Simulation summary

Crystal	System	Theory	Remark	ΔG of the product complex vs. separated reactants (25 °C) [kJ mol⁻¹]
cleavage of the Si–Si bond in the Si cluster model Si(OH)3-SiF3 by aqueous HF2⁻	3 further explicit waters, etchant at 1 mol/L, associative path	LC-ωPBE-D3(BJ)/SMD//B3LYP-D4	this method missed its lab check	-97.8
reaction of aqueous NH2O⁻ with the SiH2(OH)–SbH2 cluster (Sb-doped Si model) breaking the Si–Sb bond	3 further explicit waters, etchant at 1 mol/L, associative path	ωB97M-V/C-PCM//B3LYP-D4	this method missed its lab check	-81.5
Si–Si bond scission in SiF3-SiF3 (Si cluster model) by aqueous OH⁻	3 further explicit waters, etchant at 1 mol/L, associative path	ωB97M-V/SMD//B3LYP-D4	this method missed its lab check	-222.4
rupture of the Ge–O linkage of GeF3–OSi(OH)3 (a molecular model of germanium silicate) on reaction with HF in water	3 further explicit waters, etchant at 1 mol/L, associative path	PBE0-D3(BJ)/SMD//B3LYP-D4	this method missed its lab check	-41.1
aqueous-phase scission of the silicon–oxygen bond in Si(OSiH3)2(OCH3)-OSiH3 (a molecular model for SiO2) by H3PO4	3 further explicit waters, etchant at 1 mol/L, associative path	ωB97M-V/SMD//B3LYP-D4	this method missed its lab check	29.2
the aqueous cleavage of the Ga-As bond of Ga(OH)2(H2O)-AsH2 (a cluster model of GaAs) by H3PO4	4 further explicit waters, etchant at 1 mol/L, a path on which the metal first binds the new group	r2SCAN-D4/SMD//B3LYP-D4	this method missed its lab check; includes the metal's uptake of water; the metal may hold too few waters	-27.6
attack of aqueous F⁻, accompanied by NH4⁺, on SiGe (modeled by the Si(OH)3-GeH3 cluster) with rupture of the Si–Ge bond	3 further explicit waters, etchant at 1 mol/L, its parts already together, associative path	PBE0-D3(BJ)/SMD//B3LYP-D4	this method missed its lab check	-67.5
attack of aqueous F⁻, accompanied by NH4⁺, on SiO2 (modeled by the Si(OSiH3)(OH)2-OH cluster) with rupture of the Si–O bond	3 further explicit waters, etchant at 1 mol/L, its parts already together, associative path	LC-ωPBE-D3(BJ)/SMD//B3LYP-D4	this method missed its lab check	22.2
the aqueous cleavage of the Ga-O bond of GaF2(H2O)-OGa(OH)2(H2O) (a cluster model of Ga2O3) by HF with H3O⁺	3 further explicit waters, etchant at 1 mol/L, its parts already together, a path on which the metal first binds the new group	PBE0-D3(BJ)/SMD//B3LYP-D4	this method missed its lab check; includes the metal's uptake of water; the metal may hold too few waters; forms with a further bridge, which can be much lower, were left out	-37.9
aqueous-phase scission of the zirconium–oxygen bond in Zr(OH)F2-OZr(OH)3 (a molecular model for ZrO2) by HF	3 further explicit waters, etchant at 1 mol/L, a path on which the metal first binds the new group	PBE0-D3(BJ)/SMD//B3LYP-D4	this method missed its lab check; includes the metal's uptake of water; the metal may hold too few waters; forms with a further bridge, which can be much lower, were left out	-81.1
the aqueous cleavage of the Si-C bond of SiF3-CH3 (a cluster model of a low-k organosilicate) by HF	3 further explicit waters, etchant at 1 mol/L, associative path	DLPNO-CCSD(T)/CBS//B3LYP-D4 plus ωB97M-V/SMD solvation	this method missed its lab check	-77.7
the aqueous cleavage of the Si-O bond of Si(OH)F2-OH by H3PO4 with H3O⁺	3 further explicit waters, etchant at 1 mol/L, its parts already together, associative path	ωB97M-V/C-PCM//B3LYP-D4	this method missed its lab check	39.1